triclinic RuP3 (space group P-1), C substitutional on P, site 2i at 0.16 0.78 0.34, in the growth that favours it most | r2SCAN with HSE06 band edges | formation energy with Fermi level at valence band top (charge 0): 2.79 eV | formation energy with Fermi level at valence band top (charge -1): 2.83 eV
cubic ordered Mg0.75Hg0.25Te (space group P-43m), Te-on-Hg antisite defect, in the growth that favours it most | r2SCAN+rVV10 with HSE06 band edges (remark: further charges may be stable) | formation energy with Fermi level at valence band top (charge +3): 1.32 eV | formation energy with Fermi level at valence band top (charge +2): 0.53 eV | formation energy with Fermi level at valence band top (charge +1): 0.93 eV | formation energy with Fermi level at valence band top (charge 0): 1.64 eV | formation energy with Fermi level at valence band top (charge -1): 3.37 eV | formation energy with Fermi level at valence band top (charge -2): 5.06 eV